Formula & Symmetry & System & Functional & Result \\
\hline
hexagonal scandium antimonide & P63/mmc, hexagonal & at 1 GPa & HSEsol & near-Fermi-level density of states (DOS, window half-width ≈ 0.2 eV) 0.153 states/eV per atom; ⟨v_F⟩ 5.871 10⁵ m/s \\
ScZrRh6 & P4/mmm & - & optB86b-vdW & theoretical bandgap 0.00 eV \\